compound  case  theory  remark  result
amorphous InZnO_x (In/Zn = 1/5)  O atom (neighbours Zn at 1.90 Å (which has 3 O), Zn at 2.02 Å (4 O), Zn at 2.09 Å (4 O), In at 2.24 Å (5 O); 2.25 Å from the defect) at an O vacancy holding one H (charge +1; as H on metal; the missing O was bonded to 4 Zn; nearest metals Zn at 1.9 Å, Zn at 2.0 Å, Zn at 2.1 Å, Zn at 2.1 Å and Zn at 3.5 Å)  r²SCAN ΔSCF  not checked against measurements; a learned potential made the glass; without the cell's charged background, about 0.2 eV higher per unit of positive charge  O 1s chemical shift in binding energy, referenced to the average of all O sites in the defect-free film 0.22 eV
amorphous GaZnO_x (Ga/Zn = 1/5)  O atom (neighbours Zn at 1.93 Å (which has 4 O), Zn at 1.93 Å (4 O), Zn at 1.93 Å (4 O); 3.76 Å from the defect) at an O vacancy holding one H (charge +1; as H on metal; the missing O was bonded to 1 Ga and 2 Zn; nearest metals Ga at 1.7 Å, Zn at 1.9 Å, Zn at 2.1 Å, Ga at 3.2 Å and Zn at 3.2 Å)  r²SCAN ΔSCF  not checked against measurements; a learned potential made the glass; without the cell's charged background, about 0.2 eV higher per unit of positive charge  O 1s chemical shift in binding energy, referenced to the average of all O sites in the defect-free film -0.62 eV
amorphous InGaO_x (In/Ga = 2/1)  O atom (neighbours Ga at 1.87 Å (which has 4 O), Ga at 1.92 Å (5 O), In at 2.10 Å (6 O); 2.48 Å from the defect) at an O vacancy (charge +2; the missing O was bonded to 1 In and 2 Ga; nearest metals Ga at 2.1 Å, In at 2.2 Å, Ga at 2.6 Å, Ga at 2.8 Å and In at 3.6 Å)  r²SCAN ΔSCF  not checked against measurements; a learned potential made the glass; includes a lasting rearrangement of the glass; without the cell's charged background, about 0.2 eV higher per unit of positive charge  O 1s chemical shift in binding energy, referenced to the average of all O sites in the defect-free film 0.47 eV
rhombohedral perovskite LaAlO$_3$  calcium-vacancy pair (CaLa–VO), charge +1, atom: O with 2 Al at 1.85 to 1.95 Å, 3 La at 2.63 to 2.82 Å and 1 Ca at 2.65 Å, 2.5 Å from the defect  r²SCAN ΔSCF  such values missed their lab check  binding-energy shift of the O 1s photoemission peak from its position in the defect-free material 0.24 eV; initial-state component of the oxygen 1s XPS chemical shift, referenced to the defect-free host 0.29 eV; screening contribution to the O 1s binding-energy shift with respect to the pristine crystal -0.05 eV
a-Al$_2$O$_3$/a-InGaZn$_4$O$_7$ stack  O atom (bonded to 2 Al at 1.85 to 1.98 Å and 2 Zn at 2.03 to 2.05 Å; 2.2 Å from the defect's centre; 0.3 Å into the amorphous Al2O3 from the interface) at an O vacancy (charge +2; 0.1 Å into the amorphous Al2O3 from the interface) in a stack  PBEsol ΔSCF on HSE06 geometries  atoms' shifts narrowly missed their lab check; one small model of the interface; includes a wider rearrangement of the stack  XPS binding-energy shift of O 1s from the same atom's defect-free value 0.88 eV; initial-state contribution to the O 1s core-level shift relative to the same atom without the defect 0.94 eV; contribution of final-state screening to the oxygen 1s XPS shift compared with the same atom without the defect -0.06 eV
amorphous 3:2:1 indium-gallium-zinc oxide  O atom (neighbours Zn at 1.92 Å (which has 5 O), In at 2.14 Å (5 O), In at 2.28 Å (6 O), In at 2.44 Å (5 O)), pristine, quenched model 4  r²SCAN ΔSCF  not checked against measurements; a learned potential made the glass  O 1s chemical shift in binding energy, referenced to the average of all O sites in the defect-free film -0.37 eV
baddeleyite (ZrO$_2$)  germanium-niobium pair (GeZr–NbZr), charge -1, atom: O with 1 Nb at 1.95 Å and 2 Zr at 2.16 to 2.25 Å, 1.9 Å from the defect  PBEsol ΔSCF on r²SCAN geometries  such values missed their lab check  O 1s core-level shift relative to the same site in the perfect crystal -0.19 eV; O 1s XPS chemical shift vs. the mean of all oxygen sites in the defect-free crystal 0.04 eV
(0001) face of hexagonal-phase La$_2$O$_3$ after hydroxylation, with OH at an areal density of 10.0 nm⁻²  surface O atom (bonded to 3 La, and to Al of the adsorbate; 0.3 Å below the adsorbate-free surface's top heavy atom) beside the adsorbed product of the step O-H* + AlCl3 → O-AlCl2* + HCl, surface concentration Γ = 0.83 nm⁻²  HSE06 ΔSCF on r²SCAN+rVV10 geometries  its lab check passed, but had no case like this; one of several forms of this termination; the surface is metastable, as it has a lower form; the substrate's O line converged slowly; the product may have lower forms; a little less sure, as it converged slowly  E$_B$(O 1s) − E$_B$(substrate O 1s) 0.84 eV
amorphous 3:1:1 indium-gallium-zinc oxide  O atom (neighbours Zn at 1.96 Å (which has 4 O), Zn at 2.05 Å (4 O), In at 2.15 Å (6 O), In at 2.21 Å (6 O)), pristine, quenched model 5  r²SCAN ΔSCF  not checked against measurements; a learned potential made the glass  O 1s chemical shift in binding energy, referenced to the average of all O sites in the defect-free film -0.45 eV
HfO2/SiO2 on Si(001)  O atom (bonded to 2 Si at 1.65 to 1.66 Å with an angle of 142°; 5.8 Å from the defect's centre; 0.1 Å into the Si from the Si/SiO2 interface at the channel's upper face) at interstitial H (charge 0; spin moment 1 μB; 1.4 Å into the amorphous SiO2 from the Si/SiO2 interface at the channel's upper face) in a stack  HSE06 ΔSCF  atoms' shifts narrowly missed their lab check; one small model of the interface; the mean of any spin-split line  XPS binding-energy shift of O 1s from the same atom's defect-free value 0.01 eV
amorphous HfO2 with 6.7 F per nm²  O atom (in CHO2; bonded to C, and to Hf of the surface; one of 2 alike) of reacted HCOOH (split into CHO2 (on Hf) and H (on O)), coverage 0.84 per nm²  r²SCAN ΔSCF on r²SCAN+rVV10 geometries  not checked against measurements; one small patch, and a learned potential made the glass; the surface is metastable, as it has a lower form; other products may be lower  O 1s binding energy minus that of O bonded to C in gaseous HCOOH -1.40 eV; O 1s BE shift, initial-state part (reference: O bonded to C in gas-phase HCOOH) 0.67 eV; electronic relaxation part of the oxygen 1s XPS shift, referenced to O attached to C in HCOOH vapour -2.07 eV
a-HfO$_2$/a-In$_2$O$_3$ stack  O atom (bonded to 1 H at 1.01 Å and 3 In at 2.18 to 2.28 Å; bonded to the added H; 3.8 Å into the amorphous In2O3 from the interface) at an In vacancy with added 3 H (charge 0; 3.4 Å into the amorphous In2O3 from the interface) in a stack  HSE06 ΔSCF  atoms' shifts narrowly missed their lab check; one small model of the interface; includes a wider rearrangement of the stack  XPS binding-energy shift of O 1s from the same atom's defect-free value 1.77 eV